Computed values

Calculations on Cu substituting for Pd (site 2 of 4) in Fe2Pd9Bi [P4/mmm] (1 in 18) with DFT-PBEsol yield a substitution energy of 0.2 eV.
With DFT-PBEsol, we obtain for Ta_Al in NiAs-type AlAs (1 in 18) a substitution energy of 0.4 eV.
With DFT (r2SCAN), we obtain for Ga_Sn in SnGe4 [Imma] (1 in 6) a density of electronic states g(E) within roughly 0.4 eV on either side of the Fermi level of 0.117 states/eV per atom.
Calculations on CuZnP2O7 [C2/c] with B1WC yield a computed energy band gap of 2.7 eV.
With r2SCAN+D3(BJ), we obtain for ScInGa2O6 [Imm2] (remark: doubtful) a directional harmonic mean hole mass ⟨1/mh*⟩⁻¹ of 3.319 m0.
Calculations on HfZr3VN5 (110) [I4mm] (6.7 Å film) with hybrid DFT (HSE06) (remark: not the ground state) yield a work function of 2.1 eV.
Calculations on B4AsP3 [P-43m] with DFT-PBEsol yield a directional harmonic mean hole mass ⟨1/mh*⟩⁻¹ of 0.274 m0, an isotropic shear modulus μ (Hill approximation) of 153.1 GPa, a modulus of elasticity (Hill average) of 349.2 GPa, a highest Gamma-point phonon wavenumber of the calculated cell of 783.0 cm-1, an enthalpy of mixing ΔH_mix from the F-43m end members BP and BAs of 11.75 meV per atom and a VRH Poisson's ratio of 0.141.
Calculations on Au substituting for Ag (4-fold site) in BaAg2BiP [P4/nmm] (1 in 16) with DFT (r2SCAN) yield a length of lattice vector a of 4.686 angstrom, a lattice parameter c of 11.52 angstrom, a doped-site bond distance d_avg, averaged over the 4 nearest neighbours of 2.691 angstrom and a ΔV/V (per-atom volumes) of -0.061 %.